Simulation summary

Within r2SCAN, orthorhombic TiWSi (space group Pnma) is found to have an unscreened free-carrier plasma energy ħω_p of 3.34 eV, a lowest of the three principal unscreened plasma energies of 2.92 eV, a lowest plasmon energy of 21.12 eV, a solar energy absorption of an opaque layer of 44 %, a visible light transmittance of a 10 nm film of 19 % and a spectral extent of optical hyperbolicity of 0.00 eV.